According to r2SCAN ΔSCF, a C vacancy next to a P-on-C substitution (V_C–P_C) in 4H-silicon carbide (4H polytype, charge -1, on the C site with 4 Si at 1.88 to 1.90 Å, atom: Si with 2 C at 2.23 to 2.29 Å, 1 P at 2.28 Å and 3 Si at 2.30 to 2.46 Å, 2.3 Å from the defect) (remark: such values missed their lab check; the frozen core may make Si's shifts 10 to 20% too large) has a Si 2p XPS chemical shift vs. the equivalent site in the defect-free crystal of -1.35 eV, a Si 2p core-level shift with respect to the site-averaged pristine bulk value of -1.37 eV, a Si 2p BE shift due to initial-state effects, relative to the same lattice site in the pristine bulk of -0.82 eV and a screening contribution to the Si 2p binding-energy shift with respect to the corresponding site in the pristine crystal of -0.53 eV.

According to r2SCAN+rVV10 with HSE06 band edges, a Ge-on-P substitution (Ge_P) in zincblende indium(III) phosphide (in the growth that favours it most, with chemical potentials relative to the elements of 0 eV for Ge and -0.71 eV for P) (remark: not checked against measurements) has an energy of formation for net charge 0 with the electron chemical potential at the VBM of 1.29 eV, an energy of formation for net charge -1 with the electron chemical potential at the VBM of 1.53 eV and a formation energy with the Fermi level at midgap of 0.82 eV.

At the ωB97M-V/SMD//B3LYP-D4 level, the transformation of CH3C(O)OOH plus SiH2(OH)(PH2) into CH3COOH plus SiH2(OH)(OPH2) under aqueous conditions (undissociated molecules at 1 mol/L in pure water, no explicit solvent) (remark: checked against only a few measurements) shows a Gibbs free energy of reaction at 25 °C of -402.3 kJ mol⁻¹ and an electronic energy change of the reaction of -408.1 kJ mol⁻¹.

According to r2SCAN+rVV10, Pca2₁ Hf0.5Zr0.5O2 with 6.25% Si on the cation sites ((001) film at -2% biaxial strain, one quasi-random Hf15Zr15Si2O64 cell) has a Q_Bader(Si), mean of 3.30 e, a Q_Bader(Hf), mean of 2.72 e, a Q_Bader(Zr), mean of 2.69 e and a Q_Bader(O), mean of -1.37 e.